DFT results

1. GaN (wurtzite), Sc content 41.7% of cation sites, fully relaxed Ga$_{28}$Sc$_{20}$N$_{48}$ supercell, one special quasi-random structure: DFT-PBEsol (remark: not checked against measurements) static dielectric constant perpendicular to c at fixed strain 11.49, ε$_{33}$^S (static) 14.56
2. copper atom replacing indium in a free-standing InSe monolayer: dielectric-dependent range-separated hybrid r2SCAN (remark: the defect holds the carrier little better than the perfect sheet does; such values missed their lab check) double donor level (2+/1+) above E$_{v}$ 0.04 eV, double donor level (2+/1+) below E$_{c}$ 3.14 eV, Fermi-level position of the +2/+1 charge-state transition, with the vacuum level as zero -6.90 eV